Calculated properties

formula; space group; functional; calculated lowest direct band-gap energy E_dir [eV]
SrPb2S3; P-3m1; PBE0-1/3; 2.674